Simulation summary

With DD-PBE0 on HSE06 geometries, we obtain for O on As's site next to Si on As's site in zinc-blende GaAs (F-43m) (charge -1, spin 1/2, about C1 symmetry, nucleus: As with 4 Ga at 2.44 to 2.47 Å, 2.47 Å from the atom with the most spin) (remark: this charge is never the stable one; the isotropic part lacks core polarization) a ⁷⁵As isotropic hyperfine coupling constant a_iso of 91.7 MHz and a b(⁷⁵As) (anisotropic hf term, A∥ = a + 2b) of 13.8 MHz.